Simulation summary

formula & symmetry & method & remark & result \\
\hline
B$_{8}$Ir$_{6}$Ta$_{7}$ & P6/m & r2SCAN & - & V/N 11.9 Å^3/atom \\
O$_{6}$RuScTi & P$\bar{3}$1c & r2SCAN & - & energy offset ΔE to the next same-spin valence band 0.00 eV \\
Ca4AsSe2I & P2/m & r²SCAN+rVV10 & - & electron band mass 0.42 m₀ \\
GaLuSe$_{2}$ & R$\bar{3}$m & HSE06 & - & calculated VBM–CBM gap 0.88 eV \\
B$_{2}$NiO$_{6}$Tl & R$\bar{3}$ & HSE06 & - & largest magnitude of the magnetisation integrated over one Ni-centred atomic sphere 0.96 μB \\
CCo$_{2}$InNi & P4/mmm & r2SCAN & - & magnetization M 0.00 Bohr magnetons per atom \\
Al$_{2}$Ga$_{3}$P$_{3}$S$_{3}$ & Pmm2 & HSE06 & - & calculated smallest valence-to-conduction band separation at the same k-point 2.74 eV; calculated E$_{gap}$ with SO coupling 2.67 eV \\
C18H15N3O & P-1 & r²SCAN+rVV10 & - & E_above_hull 195 meV atom⁻¹; energy of cohesion 5.21 eV/atom; mass density 1.49 g cm⁻³ \\
Sr17Ta10S42 & P1 & r²SCAN+rVV10 & - & mean Bader effective charge Q$_{B}$ of Sr 1.56 e; mean Bader effective charge Q$_{B}$ of Ta 2.14 e; mean Bader effective charge Q$_{B}$ of S -1.14 e \\
Bi$_{2}$O$_{6}$SrTe & R3 & r2SCAN & - & Pugh's ratio B/G 1.87; longitudinal wave velocity 2.78 km/s; shear wave velocity 1.55 km/s; Debye velocity 1.73 km/s; T$_{Debye}$ 198 K; amorphous limit of the lattice thermal conductivity 0.49 W m-1 K-1 \\
Pd$_{2}$SrZn$_{3}$ & P6/mmm & r2SCAN & - & real part of the dielectric function at 633 nm -13; optical dielectric constant (imaginary part, 633 nm) 10 \\
C$_{6}$HN$_{2}$OS$_{4}$ & Fdd2 & r²SCAN+rVV10 & - & ħω_p 0.64 eV; root mean square (RMS) electron velocity on the Fermi surface 0.82 ×10⁵ m/s; resistivity–mean free path product (ρλ) 104 ×10⁻¹⁶ Ω m²; lowest Drude plasma frequency 0.32 eV; largest principal plasma frequency 0.90 eV; ρλ along the most favorable axis 56.0 ×10⁻¹⁶ Ω m² \\
Au$_{2}$Ba$_{8}$Rh & C2/m & r²SCAN+rVV10 & - & formation energy -0.33 eV/atom \\
CFe$_{6}$Ge$_{2}$ & P4/mmm & r2SCAN & - & N_3d(E$_{F}$) of Fe in states/(eV·Fe atom) 0.56; N_4s(E$_{F}$) of Ge in states/(eV·Ge atom) 0.040; N_4p(E$_{F}$) of Ge in states/(eV·Ge atom) 0.18; N_2p(E$_{F}$) of C in states/(eV·C atom) 0.10 \\
Ho$_{2}$Na$_{3}$ScSe$_{6}$ & C2/m & r²SCAN+rVV10 & 4f levels left out & E_above_hull 5 meV atom⁻¹; mass density 5.28 g cm⁻³ \\
F$_{7}$K$_{2}$Pa & C2/c & r²SCAN shifted to the HSE06 gap + spin-orbit coupling & - & direct absorption onset at α = 1 μm⁻¹ 6.05 eV; calculated absorption onset energy minus bandgap 0.01 eV; direct absorption onset at α = 10 μm⁻¹ 6.36 eV; α$_{dir}$(589 nm) 0.00 per μm; ideal solar cell efficiency for a 0.5 μm thick absorber with direct absorption only 0.0 % \\